Computed values

a mean-field microkinetic model on rev-vdW-DF2 (worse than guessing on published processes) gives thermal ALD of TiSi on Si-terminated TiSi(210) (axes b < c < a) from Ti(N(CH3)2)4, then Si2Cl6, then H2 (doses: 10 Pa for 2 s then 100 Pa for 10 s then 100 Pa for 10 s, with 5 s purges) (remark: this model missed its lab check; growth from the precursor alone may be false; the model has no sink for the precursor's carbon, so any that stays limits growth; whether it grows is reversed if a metal atom can join or leave the film with one halogen; saturation is unsure, as dense layers rebuild the surface; self-limited growth; the amount may depend on the film's assumed reach; the deposit may be partly another silicide or the metal) a net areal density of Si atoms added per cycle at 300 °C of 2.9 atoms/nm², a net areal density of Ti atoms added per cycle at 300 °C of 3.6 atoms/nm², a net areal density of Si atoms added per cycle at 400 °C of 1.9 atoms/nm² and a net areal density of Ti atoms added per cycle at 400 °C of 2.4 atoms/nm².
a mean-field microkinetic model on rev-vdW-DF2 (worse than guessing on published processes) gives the Ti5Si3 film grown by thermal ALD from successive TiCl4, Si2Cl6 and H2 exposures, in that order, on Si/Ti-terminated Ti5Si3(0001) (doses: 10 Pa for 2 s then 100 Pa for 10 s then 100 Pa for 10 s, with 5 s purges) (remark: this model missed its lab check; some by-products' volatility is assumed; etching; that may be false, as this functional puts deposition too far uphill) a net areal density of Si atoms added per cycle at 300 °C of -1.5 atoms/nm² and a net areal density of Ti atoms added per cycle at 300 °C of -2.5 atoms/nm².